Simulation summary

Formula & Symmetry & System & Theory & Remark & Result & expt. \\
\hline
metacinnabar (mercury sulfide) & - & - & r²SCAN & - & cell length a 5.928 Å & a = 5.852 Å (β) \\
Sr2WO4 & Fmmm, No. 69 & - & r²SCAN & - & cell length a 5.535 Å; b lattice parameter 5.545 Å; lattice parameter c 12.94 Å; theoretical density 7.077 g/cc; mean NN distance 2.137 Å; average nearest-neighbor distance around W (CN = 6) 2.009 Å & - \\
PNF2 & Cmc2_1, No. 36 & antimony incorporated on the phosphorus sublattice, site fraction 1/8 & HSE06+D3 & doubtful: two programs disagree under rVV10 & cell length a 8.629 Å; b lattice parameter 5.381 Å & - \\
wolframite-type magnesium tungstate & P2/c, No. 13 & yttrium incorporated on the tungsten sublattice, site fraction 1/8 & HSE & - & cell length a 4.731 Å; b lattice parameter 5.738 Å; lattice parameter c 4.988 Å; avg. dopant–NN distance (6 neighbors) 2.224 Å; ΔV_atom/V_atom 3.277 % & - \\
B20 RuGe & P213 & - & r²SCAN & - & cell length a 4.857 Å & a = 4.846 Å (FeSi type, x-ray diffraction) \\
tetragonal yttrium disilicide & - & gold incorporated on the silicon sublattice, site fraction 1/20 & r²SCAN & - & cell length a 4.023 Å; lattice parameter c 14.29 Å; avg. dopant–NN distance (3 neighbors) 2.386 Å; ΔV_atom/V_atom 0.523 % & - \\
W2RuSe4 & P-1 & - & HSE & - & cell length a 6.666 Å; b lattice parameter 6.673 Å; lattice parameter c 6.830 Å; theoretical density 8.627 g/cc; mean NN distance 2.494 Å; minimum distance between any two atoms 2.467 Å & - \\
potassium manganese fluoride & Pnma, No. 62 & iron incorporated on the manganese sublattice, site fraction 1/8 & HSE & not the ground state & cell length a 5.939 Å; b lattice parameter 8.370 Å; lattice parameter c 5.953 Å; avg. dopant–NN distance (6 neighbors) 2.083 Å; ΔV_atom/V_atom -0.495 % & - \\